First-principles data

Calculations on O solute at an asymmetric Σ75 (3 -4 0)/(2 -11 10) boundary (θ = 52.2°) in BCC Mo (minimum-energy arrangement found, solute density 5.37 atoms nm⁻²) with r2SCAN (remark: not checked against measurements; a lower structure may exist) yield a segregation energy per solute, mean, from its most favourable site in bulk Mo (negative if bound) of -2.76 eV.